formula	space group	system	functional	remark	formation energy [eV]
In₃Al₂P₂As₃	Cm	neutral aluminum-on-phosphorus antisite defect (site 2 of 2), vs. pure elements, 30 atoms/cell	r²SCAN	doubtful	3.38